Calculated properties

compound	symmetry	case	theory	remark	result
CsICl6	R-3m	(11-20) surface, 20.0 Å film	PET-OMat-S (machine-learned potential)	-	surface energy σ 0.02 J/m^2
hexagonal ScOsGe	#189	-	r²SCAN+SOC	doubtful: it includes the strain energy of another functional's geometry	ΔH$_{f}$ -0.69 eV per atom
rhombohedral KTlO$_{2}$	#166	Ga on the Tl site (GaTl), 1/13 substitution	r²SCAN+D4	doubtful: it includes the strain energy of another functional's geometry	substitutional energy -2.36 eV
CaPt2ZnSi	P4/nmm	neutral Ca vacancy, 30-atom cell	r2SCAN	-	electronic DOS in a window of about ±0.4 eV centered on the Fermi energy 0.418 states/eV per atom
cubic Ag$_{4}$BiSb	#216	-	optB88-vdW	-	electronic DOS in a window of about ±0.4 eV centered on the Fermi energy 0.371 states/eV per atom
(010) orthorhombic La$_{2}$AlSi surface	#38	11.2 Å thick layer	PBEsol+SOC	-	electronic DOS in a window of about ±0.2 eV centered on the Fermi energy 1.005 states/eV per atom
Ni2Ge3O8	C2/m	(100) surface, 4.7 Å film	r2SCAN	-	VBM depth below vacuum 5.93 eV
(11-20) rhombohedral MgZrO$_{3}$ surface	#148	5.3 Å thick layer	r²SCAN+SOC	-	conduction band minimum below the vacuum level 2.35 eV